At the PBEsol level, InGa₂AlO₆ [R3̄] (remark: without LO-TO splitting) shows a highest Γ-point phonon frequency of 676 1/cm.
At the LDA level, MoRu2IrAl2 [I4mm] (remark: doubtful: it includes the strain energy of another functional's geometry) shows a heat of formation of -0.56 eV atom⁻¹.
According to r²SCAN, Hg2BC2 [I4/mmm] has a volume of 14.1 Å3/atom.
At the r²SCAN level, Sr₂Cd₂In₆O₁₂Te [Fmm2] shows an average distance from Cd to its 3 nearest neighbors of 2.219 Å.